Computed values

## wurtzite AlN (P63mc), Zr on Al's site next to Zr on Al's site, charge -1, spin 1/2, about Cs symmetry, nucleus: N with 3 Al at 1.87 to 1.88 Å and 2 Zr at 2.17 to 2.62 Å, 2.62 Å from the atom with the most spin
PBEsol on HSE06 geometries results
isotropic ¹⁴N hfcc: -1.73 MHz
axial part b of the ¹⁴N hyperfine interaction (A∥ = a_iso + 2b): 1.28 MHz
¹⁴N quadrupole coupling constant e²qQ/h: -0.99 MHz
spin-up minus spin-down electron count in the atom's Voronoi cell: 0.041 electrons